First-principles data

| Crystal | Theory | Remark | Spread (1σ) over sites in the reaction energy per H of H2 gas filling the vacancy, with charge 0 empty and +1 filled and the Fermi energy at the CBM [eV] | Spread (1σ) over sites in the reaction energy per H of H2 gas filling the vacancy, with charge +2 empty and +1 filled and the Fermi energy at the CBM [eV] |
|---|---|---|---|---|
| substitutional hydrogen on an oxygen site (H_O) in amorphous InGaZnO4 | DD-PBE0 | a learned potential made the glass; not checked against measurements | 0.37 | 0.44 |